BiO4PS4Ta2, ultrathin sheet; HSE06 hybrid DFT (remark: doubtful); ionization potential: 6.91 eV
ClGa2N, ultrathin sheet; PW91; ionization potential: 5.74 eV
CaAl2S4, sheet; SCAN; ionization potential: 5.61 eV
SnPbSSe, sheet; DFT-LDA (remark: doubtful: the k-points may have missed a band edge, or a crossing of bands); ionization potential: 3.95 eV
BiSb5Te9, ultrathin sheet; WC; ionization potential: 5.04 eV
GeO, ultrathin sheet; HSE03; ionization potential: 6.08 eV
GeS8Sn3, ultrathin sheet, +1% uniaxial strain along the shortest lattice vector; HSE06 hybrid DFT; ionization potential: 7.25 eV
Se2W, ultrathin sheet; GGA-PBE; ionization potential: 5.08 eV
In2S3, ultrathin sheet, lattice parameters set to Sb2S3 values; TPSS; ionization potential: 5.96 eV
PtSSe5Sn2, ultrathin sheet, +1.5% in-plane biaxial strain; r2SCAN meta-GGA (remark: doubtful); ionization potential: 6.12 eV
SSeSn, ultrathin sheet; optB88-vdW (remark: doubtful); ionization potential: 6.89 eV
CuBr, sheet; PBEsol+D3; ionization potential: 5.11 eV